Calculated properties

BaMgCuSn<sub>2</sub> in I-4m2 was studied in DFT-r2SCAN, where its electrons per atom (filled shells, Sn 5p) equals 3.7 and its band centre from the Fermi level (filled shells, Sn 5p) equals -2.13 eV.